At the HSE06 level, Rh on Hf's site in monoclinic HfO2 (P21/c) (net spin 3 μB at charge +2 and 2 μB at charge +1) (remark: the same atoms are lower as another defect; the spin is unsure; such energies were too low in their lab check) shows a vertical emission energy for recombination of a conduction band electron with the defect in charge state +2 of 4.23 eV.
According to HISS, B_Si-Vac_Si in 4H-carborundum (hh configuration (hexagonal Si site + hexagonal Si site), total magnetic moment 3 μB for q = -2 and 2 μB for q = -3, metastable configuration for q = -3) (remark: the spin is unsure; the pair isn't bound at some charges; such values missed their lab check) has a vertical emission energy for recombination of a conduction band electron with the defect in charge state -2 of 0.20 eV, an E_abs for electron photoemission to the conduction band from q = -3 (vertical) of 1.01 eV, a vertical emission energy for radiative capture of a hole by the defect in charge state -3 of 2.67 eV and an optical ionization energy (vertical) for hole detrapping from charge -2 of 3.49 eV.
At the HISS level, Re_Si in diamond cubic elemental silicon (Fd-3m, cubic) (net magnetization 2 μB (q = +1), 1 μB (q = 0)) (remark: such values missed their lab check) shows a vertical emission energy for recombination of a conduction band electron with the defect in charge state +1 of 1.11 eV, an E_abs for electron photoemission to the conduction band from q = 0 (vertical) of 1.24 eV, a vertical emission energy for radiative capture of a hole by the defect in charge state 0 of 0.18 eV and an optical ionization energy (vertical) for hole detrapping from charge +1 of 0.31 eV.
At the HISS level, Se_N in beta-trisilicon tetranitride (N site with Si coordination number 3 and average bond distance 1.73 Å, supercell moment 1 μB for charge +2, 0 μB for charge +1, metastable atomic arrangement for charge +1) (remark: such values missed their lab check) shows a vertical emission energy for recombination of a conduction band electron with the defect in charge state +2 of 5.06 eV and an optical ionization energy (vertical) for hole detrapping from charge +2 of 1.57 eV.
According to HSE06, Sb_N in alpha-gallium mononitride (net magnetization 2 μB (q = +2), 1 μB (q = +1)) (remark: the spin is unsure; such energies were too low in their lab check) has a vertical emission energy for recombination of a conduction band electron with the defect in charge state +2 of 2.15 eV, an E_abs for electron photoemission to the conduction band from q = +1 (vertical) of 3.13 eV, a vertical emission energy for radiative capture of a hole by the defect in charge state +1 of 0.08 eV and an optical ionization energy (vertical) for hole detrapping from charge +2 of 1.07 eV.